Formula; Symmetry; Method; Remark; Energy of mixing from Te and Se in the Cmmm structure [meV/atom]
TeSe3; Cmmm; PBEsol; doubtful; -8.657